## Ce$_{5}$Ge$_{3}$C (space group #6)
DFT-r2SCAN results
Ge 4p-band center vs. E$_{F}$ (occupied states): -1.62 eV
C 2p PDOS per atom integrated over occupied states: 3.0
C 2p-band center vs. E$_{F}$ (occupied states): -1.81 eV

## VTeSe4 (space group C2/m)
r2SCAN+rVV10 results
Se 4p-band center vs. E$_{F}$ (occupied states): -2.81 eV

## Tl2AgCuBr6 (space group P21/c)
r2SCAN+U+rVV10 results
Cu 3d-band center vs. E$_{F}$ (occupied states): -3.38 eV
Br 4p PDOS per atom integrated over occupied states: 5.4
Br 4p-band center vs. E$_{F}$ (occupied states): -2.23 eV

## MnSnSe$_{3}$ (space group #11)
r2SCAN+rVV10 results
Se 4p-band center vs. E$_{F}$ (occupied states): -2.96 eV